Computed values

crystal & method & breaking Mo-C bond distance at the TS [Å] & rigid-slab imaginary frequency at the first-order saddle point, given as a positive number [cm-1] & net adsorbate charge at the transition state from Bader analysis [e] & ZPE(TS) − ZPE(reactant state) [eV] \\
\hline
Mo(CH2CHCH2)3(ads) → Mo(CH2CHCH2)2(ads) + CH2CHCH2(ads) on Mo(110) & rev-vdW-DF2 & 2.65 & 86 & -2.26 & -0.04 \\